Simulation summary

[DFT (PBEsol)] Ru₅Ir (Amm2): mean atomic volume = 13.4 Å3/atom